First-principles data

Formula	Case	Functional	Remark	Mean length of the stretching bonds [Å]	Cartesian force constant between the bond's two atoms (along the bond) [eV/Å²]	Share of the named motion in the band [%]
bare Rh(111)	band of the symmetric Rh-C stretch of C bonded to O and three Rh (mixed with the skeletal bend at Rh bonded to C and 9 Rh; motion of the slab's own bonds; one mode per cell) at the reacting site after the step CoCp(CO)2 → Co(C5H5)(CO)* + CO*, 1.0 nm² cell	r2SCAN+rVV10	the product may have lower forms	2.061	3.0	38